[DFT (r2SCAN)] Ba3Cr2O8 in R-3m, +2.25% biaxial strain in the (10-10) plane, other dimensions held: mean biaxial stress (tension positive) = 3.557 GPa